First-principles data

Formula  Symmetry  Case  Functional  Remark  Isotopic shift Δν in the harmonic approximation (¹⁰B relative to ¹¹B at the B atom of the defect) [cm-1]
HfSiO4  I41/amd  B on Si's site next to La on Hf's site, charge -1, Cs symmetry, local vibrational mode: the highest of 2, in a phonon gap  DFT-r2SCAN  its lab check passed, but had no case like this  26.6